{"formula": "Cu2ZnSiTe4", "sg": "I-4", "xc": "hybrid DFT (HSE06)", "calculated band gap [eV]": 1.42, "experimental value": "Cu2ZnSiTe4 (tetragonal, I-42m): band gap 1.47 eV"}
{"formula": "manganese aluminum silicide MnAl2Si", "sg": "P4_2/mnm", "case": "gap: own, wavelength: 365, period: 100, width: 30, height: 75", "xc": "r²SCAN, with independent particles", "film's refractive index n at 365 nm": 3.95, "film's extinction coefficient k at 365 nm": 2.27}
{"formula": "CdAlSbS", "sg": "R3m", "xc": "r²SCAN+rVV10", "lattice thermal conductivity along a at 300 K by the Boltzmann equation in r2SCAN [W/(m K)]": 10.56, "lattice thermal conductivity along b at 300 K by the Boltzmann equation in r2SCAN [W/(m K)]": 10.56, "lattice thermal conductivity along c at 300 K by the Boltzmann equation in r2SCAN [W/(m K)]": 8.82, "free path beyond which half of the heat is carried at 300 K by the Boltzmann equation in r2SCAN [nm]": 101.5, "mean lattice thermal conductivity with one isotope of each element at 300 K by the Boltzmann equation in r2SCAN [W/(m K)]": 10.20, "share of the heat-carrying phonons' scattering that is by four-phonon collisions at 300 K by the Boltzmann equation in r2SCAN [%]": 17.8}
{"formula": "ordered GaAs0.25P0.75", "sg": "P-43m", "xc": "hybrid DFT (HSE06)", "volume [Å³/atom]": 21.0}